DFT results

DFT (PBEsol) predicts that V_Ru^× in Ru2IrSi3 (P4/mmm, no. 123) (24-atom cell) has an average DOS within approximately ±0.4 eV of the Fermi level of 0.399 states/eV per atom.
DFT (PBEsol) predicts that V_Ca^× in CaAuZn3 (C2/c, no. 15) (30-atom cell) has an average DOS within approximately ±0.4 eV of the Fermi level of 0.415 states/eV per atom.
r2SCAN+SOC predicts that Cd_Tl in Li3Tl (Fm-3m, no. 225) (1 in 8) has an average DOS within approximately ±0.4 eV of the Fermi level of 0.369 states/eV per atom.
hybrid DFT (HSE06) predicts that SrCaInN (Cmcm) has an average DOS within approximately ±0.4 eV of the Fermi level of 0.221 states/eV per atom.
hybrid DFT (HSE06) predicts that In_Pd^× in Y2Rh3PdIn2 (P3m1, no. 156) (32-atom cell) has an average DOS within approximately ±0.4 eV of the Fermi level of 0.441 states/eV per atom.
DFT (PBEsol) gives Ba4La4Sb3As (Amm2, no. 38) (remark: doubtful: it relaxed to a cell whose proportions differ from the given one's by over 8%) an average DOS within approximately ±0.4 eV of the Fermi level of 1.072 states/eV per atom, a Hill shear modulus of 15.48 GPa, an E_VRH of 40.51 GPa, a highest zone-center phonon frequency of the computed cell of 128.6 cm^-1, an E_mix (ref. BaLaSb and BaLaAs, both I4/mmm) of 7.144 meV per atom and an isotropic Poisson ratio (VRH) of 0.308.
SOGGA gives Au_Pt in Y2PtSi3 (P6/mmm, no. 191) (1 in 4) an average DOS within approximately ±0.4 eV of the Fermi level of 0.337 states/eV per atom.
DFT (PBEsol) gives Se_B (site 1 of 2) in β-molybdenum diboride (1 in 16) an average DOS within approximately ±0.4 eV of the Fermi level of 0.264 states/eV per atom.